compound & symmetry & case & method & remark & result \\
\hline
NdSF & P4/nmm & interstitial S, in the growth that favours it most & r2SCAN with HSE06 band edges & - & midgap formation energy 3.15 eV \\
orthorhombic CsAs2Se3 & Pnma, No. 62 & Se-site N, 8d site (0.12, 0.51, 0.34), growth conditions most favorable to the defect & r2SCAN+rVV10 with HSE06 band edges & - & defect formation energy ΔHD,q (q = -1, EF = EV) 3.33 eV \\
Ti4VRh3 & I4/mmm & (001) surface, ending in half a plane of Rh over 2 Ti & r2SCAN meta-GGA & - & surface energy per unit area 2.27 J/m2 \\
wurtzite GaP & P63mc, No. 186 & H interstitial, growth conditions giving the lowest defect formation energy & r2SCAN with HSE06 band edges & - & defect formation energy ΔHD,q (q = +1, EF = EV) 1.31 eV; defect formation energy ΔHD,q (q = 0, EF = EV) 2.63 eV; defect formation energy ΔHD,q (q = -1, EF = EV) 3.50 eV \\
orthorhombic Os2Si3 & Pbcn, No. 60 & Si-site Ga, 8d site (0.13, 0.4, 0.4) & r2SCAN with HSE06 band edges & - & charge-state transition level (0/−1) referenced to the VBM 0.00 eV; charge-state transition level (0/−1) under the CBM 1.42 eV \\
rhombohedral LiTbSe2 & R-3m, No. 166 & Tb-site Mg, growth conditions giving the lowest defect formation energy & r2SCAN with HSE06 band edges & - & midgap formation energy 0.06 eV \\
InVO4-V(1 1 -1) surface & - & terminated by 2 O, with O beneath, from the bulk band edges & HSE06 hybrid DFT & - & E_vac − E_CBM 5.17 eV \\
CoP2 & P21/c & - & r2SCAN with HSE06 band edges & - & Fermi-level limit for hole doping measured upward from the top of the valence band -0.58 eV; EC − EF at the n-type dopability limit -0.81 eV \\
rhombohedral In3GaO6 & R-3, No. 148 & In-site Ce & r2SCAN with HSE06 band edges & further charges may be stable & emission linewidth at 300 K for hole capture by the 0 charge state 0.53 eV \\
monoclinic Ag2Ti4O9 & C2/m, No. 12 & Ag/Ti site exchange, charge: 0 & r2SCAN meta-GGA & ends as another defect, in which an exchanged atom lies far from the site that it was given & energy required to interchange two atoms on nearby lattice sites 1.41 eV \\
SrCu2Ga & R-3m & (10-14) surface, ending in Cu over SrGa & r2SCAN meta-GGA & - & outward displacement of the outermost Cu atoms relative to the slab centre -0.30 Å \\
cordierite (Mg2Al4Si5O18) & - & Si-site P, 4a site (0, 0, 0.25), most favorable growth conditions for the defect & r2SCAN with HSE06 band edges & - & defect formation energy ΔHD,q (q = +1, EF = EV) -3.02 eV; defect formation energy ΔHD,q (q = 0, EF = EV) 2.63 eV; defect formation energy ΔHD,q (q = -1, EF = EV) 7.94 eV \\
trigonal BaTa2O6 & P-31m, No. 162 & O vacancy & r2SCAN with HSE06 band edges & - & unpaired electron count at charge +2 0.00; unpaired electron count at charge +1 1; unpaired electron count at charge 0 0.00; unpaired electron count at charge -1 1; unpaired electron count at charge -2 0.00 \\
monoclinic Cd3O2S & Cc, No. 9 & Cd-on-S antisite & DD-RSH-CAM & - & charge-state transition level (+2/+1) referenced to the VBM 1.53 eV; charge-state transition level (+2/+1) under the CBM 0.05 eV; charge-state transition level (+1/0) referenced to the VBM 1.56 eV; charge-state transition level (+1/0) under the CBM 0.01 eV \\
ilmenite-type CuVO3 & R-3 & (0001) surface, ending in Cu over 3 O & r2SCAN meta-GGA & - & scalar surface stress ½ Tr f (positive if tensile) -2.0 N/m \\
orthorhombic CsLiHgS2 & Cmme, No. 67 & Cs-on-Hg antisite & r2SCAN+rVV10 with HSE06 band edges & - & unpaired electron count at charge +1 0.00; unpaired electron count at charge 0 1; unpaired electron count at charge -1 0.00 \\